Calculated properties

[B3LYP-D4/C-PCM with no outer waters] aqueous [Fe(CH4N2O)(H2O)5]³⁺ ion, octahedral, sextet, ligand bound by 1 carbonyl O; ligand, in any protonation state: urea: bond length from Fe to the ligand's carbonyl O = 1.898 Å, shortest bond length from Fe to water = 2.046 Å, longest bond length from Fe to water = 2.091 Å